Calculated properties

Formula; Symmetry; Case; Method; Remark; Result
monoclinic CaVO₂; C2/m; Nb_{V}, 1 out of 8; DFT (LDA); doubtful: the moment doesn't fit the electron count, so bands are partly filled on this k-mesh; computed gap between filled and empty levels 0.000 eV
monoclinic VMoPt₄Si₆; Pm; Va_{Si}⁰ (site 1 of 6), supercell size: 24 atoms, reference: pure elements; DFT (PBEsol); -; defect formation energy 3.00 eV
monoclinic Ca₃Pd₄Bi₂(0 0 1); C2/m; 8.9 Å thin film; DFT (PBEsol); -; density of states within about 0.2 eV of the Fermi level 0.359 states/eV per atom
tetragonal YC2; I4/mmm; (001) surface, 12.3 Å film; DFT (LDA); doubtful: it includes the strain energy of another functional's geometry; surface energy 1.31 J/m2
orthorhombic Nb₂CuSi₂(1 0 0); Immm; 7.3 Å thin film; WC; -; density of states within about 0.2 eV of the Fermi level 0.765 states/eV per atom
cubic Hf₂MoPd; Fm3̄m; -; AM05; -; density of states within about 0.4 eV of the Fermi level 0.521 states/eV per atom
PbCdS2; Cm; Bi substituting for Pb (site 2 of 3), 16.7% Bi; DFT (r2SCAN); -; "lattice constant a 21.12 Å; lattice constant b 4.014 Å; lattice constant c 6.998 Å; mean distance from the doped site to its 6 nearest neighbours 2.853 Å; change in volume per atom -0.119 %"
tetragonal Hf₂Ti₂BiSb(1 0 0); I4mm; 5.9 Å thin film; DFT (r2SCAN); doubtful: the cells may differ in a second way, such as a distortion that only some of them made, so their differences needn't come from the stated change; work function 3.90 eV
K2TeSe3; P21/c; Sb substituting for Se (site 3 of 3), 1 in 12; hybrid DFT (HSE06); doubtful: it includes the strain energy of another functional's geometry; substitution energy 0.98 eV
trigonal GaTeSiAs; P3m1; ultrathin sheet, number of layers: 2; vdW-DF-C09; doubtful; computed band gap 0.83 eV
inverse perovskite Ba₃GeO(0 0 1); Pnma; 14.9 Å thin film; DFT (r2SCAN); -; electron affinity 1.39 eV
orthorhombic CrCoGe; Cmcm; -; N12; -; "density of states within about 0.4 eV of the Fermi level 1.115 states/eV per atom; spin polarisation near the Fermi level 13.04 %; largest spin moment on one atom 1.917 μB"
hexagonal Mg₃Pt₃Al₂; P6₃/mcm; Pb_{Mg}, 1 out of 12; SCAN+rVV10; doubtful: it includes the strain energy of another functional's geometry; substitution energy 1.25 eV
monoclinic PdTeO₃; P2₁/m; -; r²SCAN+rVV10; -; energy of formation -0.85 eV/atom
orthorhombic Ti₂TaW₃N₆; Pmm2; -; DFT (r2SCAN); -; "lattice constant a 2.881 Å; lattice constant b 8.435 Å; lattice constant c 4.983 Å"
trigonal Ca₂MgS₃; P3̄m1; Zn_{Mg}, 1 out of 4; MACE-MPA-0 (machine-learned potential); -; substitution energy 2.00 eV
cubic Ca₃Ir₄Ge₄; I4̄3m; Bᵢ⁰, supercell size: 33 atoms, reference: pure elements; SG4; doubtful: it includes the strain energy of another functional's geometry; defect formation energy 0.82 eV
orthorhombic Zr₂ZnSi(0 1 0); Amm2; 3.8 Å thin film; vdW-DF3-opt2; -; density of states within about 0.2 eV of the Fermi level 1.026 states/eV per atom
monoclinic CsInBr₂(0 0 1); C2/c; 10.0 Å thin film; hybrid DFT (HSE06); -; ionization energy 4.75 eV
BaPtZn; P63/mmc; (11-20) surface, 8.8 Å film; DFT (r2SCAN); -; surface energy 0.73 J/m2
hexagonal Hf₃Zr₃GaBi₂; P6̄2m; Hf_{Zr}⁰, calculated in a cell of 27 atoms; r²SCAN+rVV10; -; density of states within about 0.4 eV of the Fermi level 0.380 states/eV per atom
Ba4Sb3; I-43d; neutral Sb interstitial, 28-atom cell, Ba-rich; rSCAN; doubtful: it includes the strain energy of another functional's geometry; defect formation energy 2.82 eV
tetragonal HfSiSe₄; I4₁/a; -; DFT (r2SCAN); -; energy of formation -0.76 eV/atom
tetragonal Zn₄STe₃; I4̄2m; -; DFT (PBEsol); -; volume 25.4 Å³/atom